DFT results

According to r2SCAN, Zr2CuAs in P21/m has a lowest energy change on exchanging the positions of two dissimilar atoms of 0.88 eV. At the r2SCAN level, Ca5Ge2Te2 in Cmce (elements: metals) shows a lowest energy change on exchanging the positions of two dissimilar atoms of 2.09 eV. According to r2SCAN, BiSr2 in P4/nmm has a lowest energy change on exchanging the positions of two dissimilar atoms of 2.97 eV. According to r2SCAN, Ni3Sc in Cmcm (elements: metals) has a lowest energy change on exchanging the positions of two dissimilar atoms of 0.05 eV.